Calculated properties

HSE06 hybrid DFT gives Ga9Al7O24 (Pm, #6) a computed band gap in the presence of spin-orbit coupling of 5.00 eV.